## a-Al0.7Mg0.3O0.98N0.25/GaN interface
r²SCAN with hybrid band edges results
remark: a learned potential made the glass
valence band offset (barrier for holes): 0.807 eV

## Rh3Sn on an a-HfO2 substrate
r²SCAN with HSE06 band edges results
remark: a learned potential made the glass; doubtful
Schottky barrier height for holes: 3.414 eV

## crystalline Pt3Ta on an a-ZrO2 substrate
r²SCAN with HSE06 band edges results
remark: a learned potential made the glass; doubtful
Schottky barrier height for holes: 3.322 eV

## Ru3Sr on an a-SiO2 substrate
r²SCAN with HSE06 band edges results
remark: a learned potential made the glass; doubtful
Schottky barrier height for holes: 6.106 eV

## La3W on an a-SiO2 substrate
r²SCAN with HSE06 band edges results
remark: a learned potential made the glass; doubtful
Schottky barrier height for holes: 6.135 eV

## crystalline OsTi on an a-Al2O3 substrate, interfacial oxygen 2 nm⁻²
r²SCAN with HSE06 band edges results
remark: a learned potential made the glass; doubtful
Schottky barrier height for holes: 3.814 eV

## Al3Si on an a-Al2O3 substrate
r²SCAN with HSE06 band edges results
remark: a learned potential made the glass; doubtful
Schottky barrier height for holes: 4.745 eV

## Sb3Ca on amorphous ZrO2
r²SCAN with HSE06 band edges results
remark: a learned potential made the glass; doubtful
Schottky barrier height for holes: 4.088 eV